First-principles data

Ta segregant at the N-terminated Rh(111)/TiN(111) coincidence interface, one solute atom per 1.00 nm², matched at 16:13 surface cells, rotated by 13.9°, TiN strained by -0.4% and -0.4% by RPBE (remark: the same calculation in r2SCAN missed its lab check; an idealized interface, with no sites tried inside the TiN) → Δ(2γ_int) per solute atom in the Rice-Wang model, solute on the TiN fracture surface (negative = embrittling) 0.99 eV
V_Si near the SiO2/4H-SiC(1-100) interface, 1.9 Å into the 4H-SiC from interface 1, at a site bonded to 4 C by HISS (remark: one site in one model; the defect moves or rebonds away from this site; a broken-symmetry spin state; the same calculation in HSE06 missed its lab check) → E(0/-2) − E_V in terms of the 4H-SiC valence band edge 2.73 eV
gaseous In(Me-amd), name: (N,N'-dimethylacetamidinato)indium by G0W0@ωB97X-D3(BJ)//ωB97X-D3(BJ) (remark: not checked against measurements) → IE of occupied level 14, numbered from the top with degenerate levels merged 22.6 eV, IE of occupied level 15, numbered from the top with degenerate levels merged 23.2 eV, IE of occupied level 16, numbered from the top with degenerate levels merged 23.4 eV, IE of occupied level 17, numbered from the top with degenerate levels merged 23.5 eV, IE of occupied level 18, numbered from the top with degenerate levels merged 26.2 eV, IE of occupied level 19, numbered from the top with degenerate levels merged 28.7 eV
amorphous oxide with a metal composition of In:Ga:Zn = 1:4:1, O atom (bonded to 1 In and 2 Ga; 3.48 Å from the defect) at an O vacancy holding one H (charge +1; as H on metal; the missing O was bonded to 1 In and 2 Ga; nearest metals Ga at 2.0 Å, In at 2.1 Å, Ga at 2.2 Å, Ga at 3.1 Å and In at 3.6 Å) by LAK on r2SCAN geometries (remark: such values missed their lab check; a learned potential made the glass) → ¹⁷O QCC (C_Q) 4.87 MHz